Crystal	Space group	System	Method	out-of-plane strain normal to (001) [%]
ordered Hf0.5Zr0.5O2	P-4m2, No. 115	-0.8% isotropic strain within the (001) plane	DFT (PBEsol)	0.357